DFT results

Ga₈RhO₁₂F₃ (P3̄, no. 147) | r2SCAN+rVV10 | computed bandgap 2.0 eV
MgMn₃Au₂Te₁₂ (P2₁, no. 4) | r2SCAN (remark: the magnetic order is undecided) | net magnetization 0.0 μB/atom
Rh₃Nb₄O₁₄ (P4₂/mnm, no. 136), neutral vacant O site, in the oxygen-rich limit | r2SCAN | formation energy E_f 3.6 eV
Co₂HfGa (Fm3̄m, no. 225) | r2SCAN | V/N 14 Å3/atom
Li₃Sb₂(PO₄)₃ (P2₁/c, no. 14) | r2SCAN | E_form -2.2 eV per atom
RbNbO₃ (P2/c, no. 13) | r2SCAN | density ρ 4.32 g/cm3 | E_compound − E_competing phases -56 meV/atom | cohesive energy Ec 5.87 eV per atom
MnFe₆Co₄Al (Pmm2, no. 25) | r2SCAN | incompressibility 173 GPa
NiGa₂ (Im3̄m, no. 229) | r2SCAN | E_form -0.3 eV per atom
CuSc15O16(SeO3)8 (P1) | r2SCAN | shear modulus G 51 GPa | Young's modulus of elasticity 130 GPa
Cu₅TeS₃ (R3m, no. 160) | r2SCAN | incompressibility 81 GPa
Ti₂CuAu (P4/nmm, no. 129), (0 0 1)-oriented surface, slab: large | r2SCAN | F adsorption energy (r2SCAN) -0.57 eV
Zr₄Nb₂C₅As (P6₃/mmc, no. 194) | r2SCAN | E_form -0.9 eV per atom
MnNi₃Sn₂ (P3̄m1, no. 164), (101̄2)-oriented surface | r2SCAN | specific surface energy 1.1 J/m2
chalcopyrite BeSnP₂ | r2SCAN+rVV10 | shear modulus G 55 GPa | Young's modulus of elasticity 135 GPa
Mg9Si2Te12 (P-31m) | r2SCAN+rVV10 | hydrogenic donor ionization energy ED 18.0 meV | hydrogenic donor radius 24.3 angstrom | effective static dielectric constant seen by a point charge 16.4
thortveitite-type In₂Si₂O₇ | QSGW with the vertex | vertex-corrected QSGW band gap 6.72 eV | minimum direct band gap from QSGW with vertex corrections 6.84 eV
RbKNaBiTe3 (P213), interstitial H | the study of a defect (r2SCAN+rVV10, against HSE06's band edges) | E_f(defect) at EF = (EV + EC)/2 for the most favorable chemical potentials 1.56 eV | ΔE_form(H_i, q = +1) at the VBM 0.42 eV
CaTh₄(AsO₄)₆ (I4̄m2, no. 119) | r2SCAN | E_form -2.5 eV per atom
Ge₂SiO₆ (P4₂/mnm, no. 136) | evGW0 from r2SCAN | minimum direct band gap (evGW0) 5.97 eV
pyrochlore La2Ti2O7 (Fd-3m) | r2SCAN | net magnetization 0.0 μB/atom
Ba7Zr(BO3)6 (R-3), (10-11) surface | r2SCAN+rVV10 (remark: from the mean of two faces 1.6 eV apart; about 1.2 eV less on a face of like energy) | VBM depth below vacuum (semi-local functional) 5.03 eV | semi-local DFT electron affinity (EA) 0.45 eV
Sr₃Ta₅O₁₅ (P4/mbm, no. 127) | r2SCAN | net magnetization 0.0 μB/atom
SrYGaGeO₆ (Pc, no. 7), (1 1 2̄)-oriented surface | r2SCAN+rVV10 | specific surface energy 1.6 J/m2
Ce₃Pd₂O₈ (I4/mmm, no. 139) | r2SCAN | net magnetization 0.0 μB/atom